formula & symmetry & case & functional & result \\
\hline
K2ScRuO6 & Fm-3m & - & rev-vdW-DF2 & density of states within about 0.4 eV of the Fermi level 0.396 states/eV per atom \\
TaW6 & I4/mmm & (100) surface, 7.9 Å film & HSE & density of states within about 0.2 eV of the Fermi level 0.715 states/eV per atom \\
LaHf2Ir2 & I4/mmm & (100) surface, 6.7 Å film & DFT-LDA & calculated band gap 0.00 eV \\
Ti$_{3}$Se$_{4}$ & C2/m, monoclinic & (110)-oriented surface, 16.6 Å film & PET-OMat-S (machine-learned potential) & surface energy 0.66 J/m2 \\